{"compound": "reaction Zr(N(CH3)2)2* → Zr(N(CH3)2)* + N(CH3)2* on Si-terminated ZrSi2(021) (axes c < a < b)", "method": "rev-vdW-DF2", "remark": "this method missed its lab check", "transition-state energy relative to the adsorbed reactant [eV]": 0.89}
{"compound": "reaction Ti(N(CH3)2)Cl2* → Ti(N(CH3)2)Cl* + Cl* on Al-terminated Al3Ti(110)", "method": "RPBE//rev-vdW-DF2", "transition-state energy relative to the adsorbed reactant [eV]": 0.43}
{"compound": "the reaction CH2OH* → CHOH* + H* on N/Ti-terminated TiN(100)", "method": "rev-vdW-DF2", "remark": "this method missed its lab check", "transition-state energy relative to the adsorbed reactant [eV]": 1.60}
{"compound": "decomposition of surface-bound IrF6 to surface-bound IrF5 and F on Ir(111) with 5.8 coadsorbed NH per nm²", "system": "in-plane cell area 1.03 nm²", "method": "optB88-vdW//rev-vdW-DF2", "remark": "the same calculation in rev-vdW-DF2 missed its lab check on clean surfaces' barriers; the layer rearranges into a higher form than its reference, and a lower one may exist", "transition-state energy relative to the adsorbed reactant [eV]": 0.54, "ETS relative to the gas-phase reactant [eV]": -2.99, "coverage-induced shift of the transition-state energy from its clean-surface value, both relative to the gas phase [eV]": -0.64}
{"compound": "CHCCHCC(ads) → CCCHCC(ads) + H(ads) on NiAl(110) with mixed Al/Ni termination", "method": "rev-vdW-DF2", "remark": "this method missed its lab check", "transition-state energy relative to the adsorbed reactant [eV]": 0.99}
{"compound": "the reaction cyclo[CH(SiI2)CHCHCHCH]* → cyclo[CH(SiI)CHCHCHCH]* + I* on Ni/Si-terminated NiSi(111)", "method": "r2SCAN+rVV10//rev-vdW-DF2", "remark": "the same calculation in rev-vdW-DF2 missed its lab check", "transition-state energy relative to the adsorbed reactant [eV]": 0.15}
{"compound": "reaction Ti(CH3CH(CH3)O)4* → Ti(CH3CH(CH3)O)3* + CH3CH(CH3)O* on Al-terminated γ-TiAl(110)", "method": "r2SCAN+rVV10//rev-vdW-DF2", "remark": "the same calculation in rev-vdW-DF2 missed its lab check; the slab's lower magnetic state isn't used", "transition-state energy relative to the adsorbed reactant [eV]": 0.96, "ETS relative to the gas-phase reactant [eV]": -2.64}
{"compound": "the reaction CHC* → C2* + H* on Si-terminated tetragonal MoSi2(112)", "method": "rev-vdW-DF2", "remark": "this method missed its lab check", "transition-state energy relative to the adsorbed reactant [eV]": 2.07}
{"compound": "H2_ad → 2 H_ad on Rh(111) with a preadsorbed H layer of 7.9 atoms nm⁻²", "system": "in-plane cell area 1.01 nm²", "method": "optB88-vdW//rev-vdW-DF2", "remark": "the same calculation in rev-vdW-DF2 missed its lab check on clean surfaces' barriers", "transition-state energy relative to the adsorbed reactant [eV]": 0.03, "reverse activation energy relative to the separately adsorbed products [eV]": 0.52, "ETS relative to the gas-phase reactant [eV]": -0.27, "coverage-induced shift of the transition-state energy from its clean-surface value, both relative to the gas phase [eV]": 0.08}
{"compound": "CH3CHO(a) → CH2CHO(a) + H(a) on the Mo(110) facet", "method": "r2SCAN+rVV10//rev-vdW-DF2", "remark": "the same calculation in rev-vdW-DF2 missed its lab check", "transition-state energy relative to the adsorbed reactant [eV]": 0.33, "ETS relative to the gas-phase reactant [eV]": -2.08}
{"compound": "CHNH* dissociation to CH* + NH* on Mo5Si3(110)-Si", "method": "rev-vdW-DF2", "remark": "this method missed its lab check", "transition-state energy relative to the adsorbed reactant [eV]": 0.99}
{"compound": "CHNH_ad → HCN_ad + H_ad on TiSi2(021) (C49 phase, Si termination, axes b > c > a)", "method": "r2SCAN+rVV10//rev-vdW-DF2", "remark": "the same calculation in rev-vdW-DF2 missed its lab check", "transition-state energy relative to the adsorbed reactant [eV]": 0.92}